Task: estimate the HSE06, on the structure from r2SCAN result for B2BeS4 (space group I-4, #82).
Answer: high-frequency dielectric constant (HSE06) 5.83

Q: What does HSE06, on the structure from HSEsol give for B6Be5Ga4S20 (space group I-4, #82)?
A: The high-frequency dielectric constant (HSE06) is 5.81.